Computed values

## Ni3AuGe4 in Pm
DFT (r2SCAN) results
net moment: 0.00 μB per atom

## Cu2MgSn3S8 in R-3m
r²SCAN+rVV10 results
net moment: 0.00 μB per atom

## Ti2ZrO6 in Pnma, no. 62
DFT (r2SCAN) results
net moment: 0.00 μB per atom

## InAl2Sb3 in Cc
r²SCAN+rVV10 results
net moment: 0.00 μB per atom

## Hf2Zr6C7 in Fm-3m
DFT (r2SCAN) results
net moment: 0.00 μB per atom

## Hf2Pt2N in P-3m1
DFT (r2SCAN) results
net moment: 0.00 μB per atom

## Co2ZnF6 in P4_2/mnm, no. 136
hybrid DFT (HSE06) results
net moment: 0.00 μB per atom

## Cu3Au-type PtNi3
DFT (r2SCAN) results
net moment: 0.72 μB per atom
experiment: saturation moment per atom = 0.415 μB (Cu3Au type, 0 K, ordered state)

## potassium tetrachlorostannate(II) (K2SnCl4) in Cc, no. 9
r²SCAN+rVV10 results
net moment: 0.00 μB per atom

## ReRu11O47Br in P1, no. 1
optB86b-vdW results
net moment: 0.00 μB per atom

## Re5ZrSc2 in R-3m, no. 166
DFT (r2SCAN) results
net moment: 0.00 μB per atom

## CsPd2Sb in Pmmn
r²SCAN+rVV10 results
net moment: 0.00 μB per atom

## BeB12H10 in C2/c
DFT (r2SCAN) results
net moment: 0.00 μB per atom

## BaVO5SeF in Pbca, no. 61
DFT (r2SCAN) results
net moment: 0.00 μB per atom

## RhSiTe in P2_1/c, no. 14
r²SCAN+rVV10 results
net moment: 0.00 μB per atom

## Er8AuAl7O24 in P-1
r²SCAN0 results
remark: 4f moments left out
net moment: 0.00 μB per atom